When MgCdSc4O2 [R-3m, #166] (1 + 1 superlattice) is calculated with PBEsol, the density of states within about 0.4 eV of the Fermi energy is 0.606 states/eV per atom, the VRH shear modulus G is 49.17 GPa, the Young's modulus (Voigt–Reuss–Hill average) is 124.9 GPa, the C11 is 188.4 GPa, the C12 is 43.02 GPa and the C13 is 45.83 GPa.